| crystal | space group | theory | result |
|---|---|---|---|
| AlTa4GeC2 | P-6m2 | r2SCAN meta-GGA | size of the Ge NMR quadrupolar coupling CQ 59.5 MHz; highest nuclear quadrupole resonance frequency of germanium 9.91 MHz; electric field gradient Vzz at C 0.01 ×10²¹ V/m² |
| In2PoS4 | I4/m | HSE06 hybrid DFT | calculated direct band gap 2.58 eV; calculated band gap in the presence of spin-orbit coupling 2.58 eV; calculated lowest direct bandgap including spin-orbit interaction 2.89 eV |
| PtEu2H4 | I4/mmm | r2SCAN meta-GGA | absolute local spin moment on Eu including SOC 6.53 Bohr magnetons; total spin magnetic moment with spin-orbit coupling 13.94 μB per formula unit |
| TiFeLaCaO6 | Pc | r2SCAN+U | electric field gradient Vzz at Ca -2.06 ×10²¹ V/m²; electric field gradient asymmetry η at the calcium nucleus 0.25; size of the Ca NMR quadrupolar coupling CQ 2.03 MHz; highest nuclear quadrupole resonance frequency of calcium 0.433 MHz; electric field gradient Vzz at La -10.6 ×10²¹ V/m²; electric field gradient asymmetry η at the lanthanum nucleus 0.53 |
| U3SrCs2Se8 | R3m | r2SCAN+rVV10 | absolute local spin moment on U including SOC 1.88 Bohr magnetons; total spin magnetic moment with spin-orbit coupling 5.68 μB per formula unit |
| YTe | P-6m2 | r2SCAN+rVV10 | mean Bader effective charge QB of Y 1.50 e; mean Bader effective charge QB of Te -1.50 e |
| Hf4CoC2 | Cmcm | r2SCAN meta-GGA | V/N 15.0 Å³/atom |
| TaFrB2O6 | Pmn21 | r2SCAN meta-GGA | minimum B–O interatomic distance 1.35 angstrom; minimum Ta–O interatomic distance 1.87 angstrom; minimum Fr–O interatomic distance 3.17 angstrom |
| Cd2CaRb3F9 | P-3m1 | r2SCAN meta-GGA | ab-plane hole mass 2.4 m_0; mh* along c 2.9 m_0 |
| ZnRuFeNb | I-4m2 | r2SCAN meta-GGA | 4d-projected electron count per Nb site in the occupied bands 4.5; band center ε_4d − EF of occupied Nb states -2.64 eV; 3d-projected electron count per Fe site in the occupied bands 6.7; band center ε_3d − EF of occupied Fe states -2.70 eV; 4d-projected electron count per Ru site in the occupied bands 7.5; band center ε_4d − EF of occupied Ru states -2.54 eV |
| NiCo2 | I41/amd | r2SCAN meta-GGA | imaginary part of the interband dielectric function at 0.5 eV 83; imaginary part of the interband dielectric function at 0.75 eV 51; imaginary part of the interband dielectric function at 1 eV 34; imaginary part of the interband dielectric function at 1.25 eV 27; imaginary part of the interband dielectric function at 1.5 eV 24; imaginary part of the interband dielectric function at 2 eV 19 |
| AgMgRhCl6 | P-31c | r2SCAN meta-GGA | calculated direct band gap 1.84 eV |
| Rb2O2H2SeCl4 | Cmc21 | r2SCAN meta-GGA | C11 23.1 GPa; C12 12.1 GPa; C13 8.4 GPa; C22 25.9 GPa; C23 11.9 GPa; C33 25.8 GPa |
| Tl3OAt | P63/mmc | r2SCAN with spin–orbit coupling | SOC-induced valence-band spin splitting 0.00 meV; k-linear spin-splitting coefficient of the valence band 0.00 eV Å; CB spin splitting 0.00 meV; k-linear conduction-band spin-splitting coefficient 0.00 eV Å |
| La10Ge3Bi3 | P-62m | r2SCAN meta-GGA | V/N 32.8 Å³/atom |
| PdSrCsF6 | Imma | r2SCAN meta-GGA | splitting between the top valence band and the next same-spin band 0.71 eV |
| FeZnMg30O32 | P4/mmm | r2SCAN+U | 3d-projected electron count per Zn site in the occupied bands 9.9; occupied Zn 3d band centre relative to the VBM -6.04 eV; 3d-projected electron count per Fe site in the occupied bands 6.2; occupied Fe 3d band centre relative to the VBM -3.34 eV; 2p-projected electron count per O site in the occupied bands 5.5; occupied O 2p band centre relative to the VBM -3.83 eV |
| Ta2Ac5O12 | C2/m | r2SCAN meta-GGA | minimum Ta–O interatomic distance 1.96 angstrom; minimum Ac–O interatomic distance 2.52 angstrom |
| BeCaNaCl5 | C2/c | r2SCAN+rVV10 | size of the Ca NMR quadrupolar coupling CQ 2.39 MHz; highest nuclear quadrupole resonance frequency of calcium 0.497 MHz; electric field gradient Vzz at Be 0.032 ×10²¹ V/m²; electric field gradient asymmetry η at the beryllium nucleus 0.07; size of the Be NMR quadrupolar coupling CQ 0.041 MHz; highest nuclear quadrupole resonance frequency of beryllium 0.021 MHz |
| La6SiSb2Se3 | C2/m | r2SCAN+rVV10 | 5d-projected local density of states at the Fermi level per eV per lanthanum atom 0.52; 4f-projected local density of states at the Fermi level per eV per lanthanum atom 0.079; 3p-projected local density of states at the Fermi level per eV per silicon atom 0.11; 5s-projected local density of states at the Fermi level per eV per antimony atom 0.001; 5p-projected local density of states at the Fermi level per eV per antimony atom 0.085; 4p-projected local density of states at the Fermi level per eV per selenium atom 0.049 |
| SrCaRuO4 | I4mm | HSE06 hybrid DFT | calculated Eg (one spin channel) 1.61 eV |
| RhCuLi2O4 | P2/m | r2SCAN meta-GGA | average spin moment per Cu atom including induced moments 0.67 Bohr magnetons; average spin moment per Rh atom including induced moments 0.67 Bohr magnetons |
| MoZnBa2N4 | Pmmn | r2SCAN meta-GGA | dE_g/dP 13.5 meV/GPa; calculated dE_g/d ln V -1.23 eV; calculated change in the smallest direct energy gap per unit volumetric strain -1.26 eV; bulk modulus B 90.8 GPa |
| SbAsO4 | P21/c | r2SCAN with spin–orbit coupling | r2SCAN band gap with spin-orbit coupling 3.37 eV |
| Rb2YUS4 | P2/m | HSE06 hybrid DFT | calculated bandgap energy 0.69 eV |
| PdY2Te | Cmcm | r2SCAN+rVV10 | calculated band gap in the presence of spin-orbit coupling 0.00 eV |
| C13H7Cl3O2 | P-1 | r2SCAN+rVV10 | C44 8.2 GPa; C55 6.1 GPa; C66 4.1 GPa; C14 3.3 GPa; C15 -2.2 GPa; C16 -1.2 GPa |
| Ag2Pd7Sr3 | R-3m | r2SCAN meta-GGA | density of states at the Fermi energy 0.35 per eV per atom |
| Ag7Pd2Ba3 | R-3m | r2SCAN meta-GGA | worst-axis ρ0λ 21.9 ×10⁻¹⁶ Ω m² |
| AgPt3Pd12 | P4/mmm | r2SCAN meta-GGA | saturation magnetisation μ_0M_s 0.26 T; electron spin polarisation at εF -41 % |
| Au3LaBa | Cmcm | r2SCAN meta-GGA | ⟨V_Bader⟩(Ba) 26.4 Å3; ⟨V_Bader⟩(La) 23.6 Å3; ⟨V_Bader⟩(Au) 30.6 Å3 |
| Ti2TlF7 | Cmmm | HSE06 hybrid DFT | calculated bandgap energy 3.16 eV |